| Compound | Case | Method | Remark | Result |
|---|---|---|---|---|
| elementary step CH₃CCHC* → CH₂CCHC* + H* at the Ni/Si-terminated (111) surface of NiSi | - | optB88-vdW//rev-vdW-DF2 | not checked against measurements | reaction energy for separately adsorbed reactants and products 0.19 eV |
| a-SrTiO₃ | reaction Sr-O + H2O → Sr-OH + H-O of one molecule with one Sr-O bond, single typical site, bond length 2.59 Å, first shell of target Sr: 7 O, of leaving O: 1 Ti and 3 Sr, angles to the bond at O: 106°, 110°, 118° | r2SCAN+rVV10 | this method missed its lab check on reaction energies; a learned potential made the glass; other bonds change too; the search is unsure in glasses with a metal; the attacked bond doesn't fully break | reaction free energy ΔG (T = 25 °C, p = 1 bar for each gas) 0.54 eV; reaction free energy ΔG (T = 400 °C, p = 1 bar for each gas) 1.17 eV; reaction free energy ΔG (T = 900 °C, p = 1 bar for each gas) 1.98 eV |